Computed values

Calculations on the band of the O-H stretch of hydrogen-bonded OH bonded to Si (one mode per cell) at the reacting site after the step O-Ru(C5H5)* + H2O + H2O → O-Ru(OH)* + CpH + H2O (earlier: RuCp2 binds at O-H and loses Cp as CpH) on α-cristobalite SiO2(101) with 4.9 single silanols per nm² (1.6 nm² cell) with r2SCAN+rVV10 (remark: not checked against measurements; the product may have lower forms) yield an IR band intensity per simulation cell (electric field along the surface normal) of 130 km/mol.